Calculated properties

| formula | system | theory | remark | ¹⁷O quadrupolar coupling constant C_Q [MHz] | quadrupole asymmetry parameter η |
|---|---|---|---|---|---|
| a-InGaZnO4 at a low density of 4.75 g/cm³ | O atom (bonded to 2 In and 1 Zn; 3.41 Å from the defect) at interstitial H (charge -1; as H on metal; nearest metals In at 1.8 Å, Ga at 2.7 Å, Zn at 2.8 Å, Ga at 3.1 Å and In at 3.3 Å) | r²SCAN | such values missed their lab check; a learned potential made the glass; usually not the lowest form at this charge | 5.22 | 0.28 |